DFT results

| Compound | Symmetry | Case | Method | Result | observed |
|---|---|---|---|---|---|
| WMo$_3$ | P2/m | -3% biaxial strain in the (001) plane | DFT-PBEsol | DOS within ~0.2 eV of E$_F$ 0.589 states/eV per atom; E$_{strained}$ − E$_{unstrained}$ 43.94 meV per atom; avg. in-plane stress (+ = tension) -15.21 GPa | - |
| NbTaC2 | R-3m | - | DFT-PBE | DOS within ~0.2 eV of E$_F$ 0.336 states/eV per atom; average electron speed at the Fermi level 7.498 10⁵ m/s | - |
| MgCoO$_2$ | R$\bar{3}$m | - | DFT-PBEsol | DOS within ~0.2 eV of E$_F$ 0.685 states/eV per atom; average electron speed at the Fermi level 1.244 10⁵ m/s; spin polarization near the Fermi level -100 %; highest spin magnetic moment among all atomic sites 2.557 Bohr magnetons | - |
| CoNi$_3$Ge$_2$Si$_2$ | Pm | on the lattice of CoPt3Ge2Si2 | PW91 | DOS within ~0.2 eV of E$_F$ 0.402 states/eV per atom | - |
| face-centered cubic Ru | - | - | DFT-r2SCAN | DOS within ~0.2 eV of E$_F$ 1.038 states/eV per atom; average electron speed at the Fermi level 7.068 10⁵ m/s; G$_H$ 190.4 GPa; Young's modulus E in the Hill approximation 479.9 GPa; C$_{11}$ 499.9 GPa; C$_{12}$ 250.6 GPa | Ru (P63/mmc): Young's modulus = 413.7 GPa (annealed); Ru (hcp, P63/mmc): shear modulus = 170 GPa (298 K, annealed) |
| TiSSe | C2/m | - | rev-vdW-DF2 | DOS within ~0.2 eV of E$_F$ 0.190 states/eV per atom | - |
| Sn$_3$SSe$_4$Te | P3m1 | - | optB88-vdW | DOS within ~0.2 eV of E$_F$ 0.194 states/eV per atom | - |
| NaBiNb$_2$O$_6$ | P4/mmm | at 10 GPa | DFT-PBE | DOS within ~0.2 eV of E$_F$ 0.380 states/eV per atom | - |
| ZrTiS3Se | P3m1 | - | DFT (LDA) | DOS within ~0.2 eV of E$_F$ 0.203 states/eV per atom | - |
| Li$_3$In | Fm$\bar{3}$m | - | PW91 | DOS within ~0.2 eV of E$_F$ 0.405 states/eV per atom; average electron speed at the Fermi level 8.356 10⁵ m/s; G$_H$ 14.64 GPa; Young's modulus E in the Hill approximation 36.83 GPa; C$_{11}$ 32.88 GPa; C$_{12}$ 21.64 GPa | - |
| AgInSn$_2$ | C2/m | - | RPBE | DOS within ~0.2 eV of E$_F$ 0.443 states/eV per atom; average electron speed at the Fermi level 10.42 10⁵ m/s | - |
| Mo2Ti2Si3Ge | Pm | -1% biaxial strain in the (001) plane | DFT-PBEsol | DOS within ~0.2 eV of E$_F$ 0.448 states/eV per atom; E$_{strained}$ − E$_{unstrained}$ 1.786 meV per atom; avg. in-plane stress (+ = tension) -2.098 GPa | - |